{"compound": "short-circuited TiN(111)/Pca2_1-HfO2(001)/TiN(111) heterostructure with each electrode terminated by its Ti plane", "system": "8 cation planes thick, rock-salt TiN strained to fit the film, abrupt single-domain model, polarization counted from cubic fluorite, with 1/2 O added for each outermost cation at its top interface, polarized away from the top interface", "method": "RPBE on r2SCAN+rVV10 geometries", "remark": "not checked against measurements; includes any change in the interface's reconstruction", "excess-oxygen formation energy at the initially stoichiometric interface (uncorrected, chemical potential set by O2 at 0 K) [eV per O added]": -4.86}
{"compound": "R3m γ-InSe with 2% As_Se (As concentration 3.4×10²⁰ cm⁻³)", "system": "bulk, neutral dopants in a periodic supercell, site with 3 In neighbors below the layer midplane (along z), pristine r2SCAN+rVV10 lattice constants, 3m site symmetry, SOC neglected", "method": "TASK on r2SCAN+rVV10 geometries", "remark": "not checked against measurements; another form is close in energy, and other methods may prefer it; the mass is rough, as the band is strongly mixed", "ratio of doped to pristine band group velocity at the Fermi level, with supercell folding corrected for": 0.96}